* hydroxylated α-Al2O3(0001), with 15.3 bridging OH per nm², C atom (in C3H9Al, which has no bond to the surface; bonded to 3 H and Al; one of 3 alike) of the adsorbed product of the step O-SiMe3* + Al2Me6 → O-Al2Me5* + SiMe4 (earlier: SiMe3(NMe2) binds at O-H and loses NMe2 as HNMe2), coverage 0.73 per nm²: HSE06 ΔSCF on r²SCAN+rVV10 geometries (remark: its lab check passed, but had no case like this; the product may have lower forms) C 1s core-electron binding energy (CEBE) from the adsorbate-free substrate's vacuum level on a scale anchored to one measured line 287.58 eV
* gas-phase negative ion formation via e⁻ + MnO<sub>2</sub>F → MnOF⁻ + O: CCSD(T)//ωB97X-D3(BJ) (remark: not checked against measurements; some of this molecule's thresholds have a large triples correction; a ground state's spin is unsure; spin-contaminated) reaction threshold energy from thermochemistry at 0 K 1.75 eV
* Si0.5Ge0.5(100)-(2×1), with one H on each dimer atom, band of the bend of SiH bonded to three Ge (2 modes per cell) at the reacting site after the step Si-H* + Hf(NMe2)4 → Si-Hf(NMe2)3* + HNMe2, 1.2 nm² cell: DFT (PBEsol) (remark: not checked against measurements; one random arrangement of the alloy; the product may have lower forms) out-of-plane IR intensity per cell 0.5 km/mol
* non-crystalline In–Ga–Zn oxide with [In]:[Ga]:[Zn] = 5:1:6, O atom (bonded to 2 In and 2 Zn; 2.84 Å from the defect) at an O vacancy (charge +2; the missing O was bonded to 2 In and 1 Ga; nearest metals In at 2.2 Å, Ga at 2.5 Å, Zn at 3.2 Å, Zn at 3.3 Å and In at 3.3 Å): HSE06 on r²SCAN geometries (remark: such values missed their lab check; a learned potential made the glass; includes a lasting rearrangement of the glass) C_Q (e²qQ/h) of ¹⁷O 3.12 MHz
* the aqueous cleavage of the Si-O bond of SiF3-OSiH3 (a cluster model of SiO2) by water (helped by H2PO4⁻), 3 further explicit waters, etchant at 1 mol/L, associative path: PBE0-D3(BJ)/SMD//B3LYP-D4 (remark: this method missed its lab check) Gibbs free energy of association of the separated reactants into the reactant complex at 25 °C 23.1 kJ/mol, relative Gibbs energy of TS1 (Si-O formation, 25 °C, separated reactants taken as zero) 31.7 kJ/mol, Gibbs free energy of the first intermediate (adduct) relative to the separated reactants at 25 °C 1.6 kJ/mol, free energy of intermediate 2 (an adduct) with respect to the isolated reactants at 25 °C -12.3 kJ/mol, G<sub>rel</sub> of the 3rd intermediate (adduct, T = 25 °C, zero at isolated reactants) 13.4 kJ/mol, Gibbs free energy of the fourth transition state (Si-O bond cleavage) relative to the separated reactants at 25 °C 32.4 kJ/mol
* the first transition state in the aqueous cleavage of the Si-O bond of Si(OH)3-OZr(OH)3 (a cluster model of a silicate of Zr) by OH⁻, 3 further explicit waters, etchant at 1 mol/L, associative path; at this point: Si-O forms: ωB97M-V/SMD//B3LYP-D4 WBI of the Si–O bond to the leaving group 0.64, q<sub>IAO</sub>(central Si) 1.91 e, partial charge on the leaving oxygen from intrinsic atomic orbital analysis -0.85 e, Si-O Wiberg bond order (forming bond) 0.23
* non-crystalline In–Ga–Zn oxide with [In]:[Ga]:[Zn] = 1:3:2, Zn atom (bonded to 4 O; 3.07 Å from the defect) at interstitial H (charge -1; as H on metal; nearest metals Zn at 1.7 Å, Zn at 1.7 Å, Zn at 2.4 Å, Zn at 3.1 Å and In at 3.1 Å): DFT (r2SCAN) (remark: such values missed their lab check; a learned potential made the glass; usually not the lowest form at this charge) C_Q (e²qQ/h) of ⁶⁷Zn 20.2 MHz, EFG asymmetry parameter η 0.66
* (110)-oriented silicon terminated with one hydrogen per topmost surface atom, reaction Si-H* + SiH3Cl → Si-SiH3* + HCl, 10 Pa gas pressure, 1.25 nm² cell: transition-state theory on HSE06-D3(BJ)//r²SCAN+rVV10 (remark: r2SCAN+rVV10 missed its lab check on sticking probabilities; with estimated vibrations) log10 of the net rate per site in s⁻¹ at 150 °C, ignoring competing reactions -22.3, log10 of the net rate per site in s⁻¹ at 250 °C, ignoring competing reactions -17.9, log10 of the net rate per site in s⁻¹ at 350 °C, ignoring competing reactions -14.8, log10 of the net rate per site in s⁻¹ at 450 °C, ignoring competing reactions -12.6
* Si<sub>28</sub>B<sub>6</sub>P<sub>4</sub>O<sub>75</sub> glass (a borophosphosilicate with Si, B and P in the atomic proportions 14:3:2), reaction Si-O + HF → Si-F + H-O of one molecule with one Si-O bond, one typical bond, r = 1.61 Å, θ(Si–O–Si) = 137°, nearest neighbors of attacked Si: 4 O, of leaving O: 2 Si: transition-state theory on r²SCAN+rVV10 (remark: not checked against measurements; the glass is a bond-switching model; may be several orders of magnitude too high; the highest of 2 saddles; rough, as the saddle's unstable mode wasn't resolved; no tunnelling or back reaction) decadic logarithm of the rate coefficient in s⁻¹ for a molecule in the site neighbouring the bond at 25 °C -7.7, log10 of the reaction rate per bond in s⁻¹ at 25 °C, in equilibrium with the gas at 1 bar -10.1
* isolated Ir adatom on Ir(111) with 0.25 ML of Cr substituted into the surface layer: r²SCAN+rVV10 (remark: not checked against measurements; the program warned about an electronic state; the added element's arrangement is assumed) lowest hopping diffusion barrier 0.211 eV
* substitutional nitrogen impurity (N_O) in an amorphous oxide of In and Zn in the atomic ratio 1:1, O site whose first coordination shell was Zn at 1.93, 1.95 and 2.18 Å plus In at 2.05 Å: hybrid DFT (HSE06) (remark: a learned potential made the glass; not checked against measurements, and a related check on crystals missed; one site in one model) (+/-) defect level above the top of the valence band 1.60 eV
* diamond(100)(2×1) + 23.7 F/nm², adsorbed on the bare symmetric-dimer surface, removal of one surface atom as CF3(g), 1.01 nm² surface cell: rev-vdW-DF2//r²SCAN+rVV10 (remark: not checked against measurements; a rebuilt layer, which a real surface needn't reach; an upper bound; r2SCAN+rVV10's magnetism here may be an artefact) lowest-energy removal cost among the sites examined, any ligands taken off the surface 3.45 eV
* Mo_4 cluster on the clean α-MoO<sub>3</sub>(010) surface, most stable of the structures adsorbed flat: r²SCAN+rVV10 (remark: an atom lies within the surface; the flat form isn't level) shortest intracluster Mo–Mo distance 2.40 Å, d<sub>min</sub> to surface O 1.87 Å, q<sub>B</sub>(cluster) 4.93 e, cluster-projected net spin moment, Hirshfeld scheme 0.8 Bohr magnetons, adhesion energy of the cluster to the support, without cluster relaxation energy (positive = attractive) 14.37 eV
* hydroxylated m-ZrO<sub>2</sub>(-111) with 4.5 × 10¹⁴ bridging OH/cm², reaction O-H* + MoO2Cl2 → O-MoO2Cl* + HCl, 1.33 nm² supercell: optB88-vdW//r²SCAN+rVV10 (remark: not checked against measurements) reaction energy from the separated reactants to the adsorbed products -2.41 eV, reaction energy from the separated reactants to the separated products -1.77 eV, energy required to desorb the gaseous product 0.64 eV
* amorphous In-Ga mixed oxide with a molar In-to-Ga ratio of 1:2, O atom (bonded to 3 Ga; 3.38 Å from the defect) at interstitial H (charge +1; as a hydroxyl; nearest metals Ga at 2.3 Å, In at 2.5 Å, Ga at 2.7 Å, Ga at 2.8 Å and In at 3.1 Å): HSE06 on r²SCAN geometries (remark: such values missed their lab check; a learned potential made the glass; the sign means little, as η is near 1) C_Q (e²qQ/h) of ¹⁷O 4.80 MHz
* gas-phase reaction cyclo[C(CH3)CH2CH2CH2CH2CH] → cyclo[C(CH3)CHCH2CH2CHCH] + H2: transition-state theory on PBE0-D3(BJ) with Lindemann falloff (remark: the same calculation in ωB97M-V missed its lab check on main-group rates) lg(k/s⁻¹) at 300 °C in 100 Pa of N<sub>2</sub> -9.8
* Ru(cyclo[CH2CHCHCHCHCH])(CO)3 adsorbed on Ru(10-15): r²SCAN+rVV10//rev-vdW-DF2 (remark: the same calculation in rev-vdW-DF2 missed its lab check) formation energy relative to Ru(s), CH<sub>4</sub>(g), H<sub>2</sub>O(g) and H<sub>2</sub>(g) 8.33 eV
* Zr in P6<sub>3</sub>/mmc, Ta diffusing by the vacancy mechanism, substitutional on the Zr site, paired with V_Zr: optB86b-vdW on r²SCAN geometries (remark: not checked against measurements) E<sub>m</sub> in the (001) plane 0.83 eV, upper bound on the migration barrier for three-dimensional diffusion 1.05 eV, peak energy of the highest impurity–vacancy exchange step, measured from the most strongly bound impurity–vacancy pair 0.83 eV, E<sub>b</sub>(solute–vacancy), with E<sub>b</sub> > 0 for attraction 0.06 eV
* step MoO(OH)Cl<sub>2</sub>* + H* → MoOCl<sub>2</sub>* + H<sub>2</sub>O* on the Si-terminated (112) facet of the tetragonal phase of MoSi<sub>2</sub>: r²SCAN+rVV10//rev-vdW-DF2 (remark: this method puts whole depositions too far uphill) reaction energy at infinite separation of the adsorbed species 0.87 eV
* pristine Cu(111), reaction Hf(OtBu)4 → C16H35HfO4* + H* (by C-H scission; Hf(OtBu)4 = tetrakis(tert-butoxo)hafnium) at a full inhibitor layer of butanethiol (bound by BuSH → C4H9S* + ½ H2; 6.1 per nm²), 1.48 nm² supercell: optB88-vdW//r²SCAN+rVV10 (remark: not checked against measurements; a surface atom is drawn up, over an unknown barrier; from a constrained structure, not a true saddle) E<sub>TS</sub> relative to the separated reactants 3.18 eV, activation barrier from the adsorbed state 4.08 eV, ΔE‡ shift of the TS level by the inhibitor (inhibited − uninhibited, best site on each) 3.03 eV
* gas-phase dissociative electron attachment e⁻ + RhH(chd) → Rh(chd) + H⁻, chd: 1,3-cyclohexadiene: ωB97M-V//ωB97X-D3(BJ) (remark: not checked against measurements) reaction threshold energy from thermochemistry at 0 K 2.19 eV
* bixbyite In<sub>2</sub>O<sub>3</sub> in Ia-3, point defect Tc<sub>In</sub>, global-minimum configuration found for each charge state: hybrid DFT (HSE06) (remark: the supercell may bias an open shell's anisotropy; not checked against measurements) lowest eigenvalue of the elastic dipole tensor in charge state +3, with the Fermi level at the VBM (positive for lattice expansion) 0.2 eV, intermediate principal value of the force dipole tensor (elastic dipole, positive for dilation of the crystal) in the +3 charge state, E<sub>F</sub> at the valence band top 1.3 eV, highest principal component of the elastic dipole tensor, P<sub>max</sub> (charge state +3, Fermi level at the valence band maximum, positive for expansion of the host) 2.5 eV
* O_i in a-Ga-Zn-O (Ga:Zn = 1:1), site forming a peroxide in charge state 0, one O bonded to Ga (1.88 Å) and Zn (1.99 Å), the other to two Zn (1.98 and 1.98 Å), Fermi level at the CBM, relative to ½O<sub>2</sub>: DFT (r2SCAN) (remark: a learned potential made the glass; not checked against measurements, and a related check on crystals missed; one site in one model) ΔE<sub>f</sub> (charge 0) 0.84 eV, ΔE<sub>f</sub> (charge -2) -0.72 eV
* bare Co(0001) surface, C atom (in C4H4S; bonded to H and 2 C, and to Co of the surface; C-C 1.43 to 1.45 Å, C-surface Co 2.30 Å) of reacted thiophene (rearranged), 1.19 nm⁻² coverage: r²SCAN ΔSCF on r²SCAN+rVV10 geometries (remark: its lab check passed, but had no case like this; other products may be lower) carbon 1s electron binding energy below the Fermi level after calibration against a single experimental peak 284.52 eV
* freestanding (111)-oriented monoclinic HfO<sub>2</sub> (P21/c) thin film with a thickness of 5 cation layers, 1-by-2 cell, both faces clean: r²SCAN+rVV10 (remark: not checked against measurements) average bond length in cation layer 1 from the surface (averaged over both surfaces) 2.100 Å, average bond length in cation layer 2 from the surface (averaged over both surfaces) 2.122 Å, average bond length in cation layer 3 from the surface (averaged over both surfaces) 2.123 Å
* gas-phase dissociation Zr(vinyl)(OMe)3⁻ → Zr(vinyl)(OMe)2⁻ (rearranged) + OCH3: ωB97M-V//ωB97X-D3(BJ) (remark: not checked against measurements; a ground state's spin is unsure; the ion is at best metastable) E<sub>diss</sub> at 0 K 4.41 eV
* gas-phase reaction RuH2(CO)4 → RuH(CO)4 + H: CCSD(T)//PBE0-D3(BJ) (remark: not checked against measurements) BDE_298 312.7 kJ/mol
* the reaction Hf(NH)I3* → Hf(HI)NI2* on Hf/N-terminated HfN(100): harmonic transition-state theory on r²SCAN+rVV10//rev-vdW-DF2 (remark: the same calculation in rev-vdW-DF2 missed its lab check on barriers; the program warned about an electronic state) log10(k<sub>1</sub>/s⁻¹), forward step, T = 200 °C -22.8, log10(k<sub>1</sub>/s⁻¹), forward step, T = 300 °C -16.4, log10(k<sub>1</sub>/s⁻¹), forward step, T = 400 °C -11.9, base-10 logarithm of the reverse reaction rate constant in s⁻¹ at 300 °C 10.8
* the third intermediate in the aqueous cleavage of the Si-N bond of Si(NH2)3-N(SiH3)2 (a cluster model of silicon nitride) by H2SO4, 3 further explicit waters, etchant at 1 mol/L, its parts already together, associative path; at this point: adduct: ωB97M-V/SMD//B3LYP-D4 WBI of the Si–N bond to the leaving group 0.74, q<sub>IAO</sub>(central Si) 1.76 e, partial charge on the leaving nitrogen from intrinsic atomic orbital analysis -1.34 e, Wiberg bond order of the new Si–O bond 0.82
* S–Os pair (neutral atoms, isolated), lowest electronic state found, relative to the separated-atom limit: scalar-relativistic MP2 (remark: not checked against measurements) interatomic potential at 0.9 Å 201.3 eV
* diamond-cubic Ge, point defect B<sub>Ge</sub>, charge state -1: HSE06 (partly with r²SCAN force constants) + T-matrix (remark: not checked against measurements; from a small supercell, whose images affect the defect strongly) resonance frequency for phonon scattering 3.9 THz
* bare amorphous InGaZnO4, etch step *In + *OH + HBr(g) → *In-Br + H2O(g) (HBr turning OH into H2O, with its Br going to In; once the site has reacted with 1 HBr), 1.16 nm² cell: HSE06-D3(BJ)//r²SCAN+rVV10 (remark: not checked against measurements; one patch of a glass that a learned potential made; the reference surface relaxed to a lower form) activation energy from the adsorbed state 0.42 eV, transition state energy with respect to the separated reactants -0.27 eV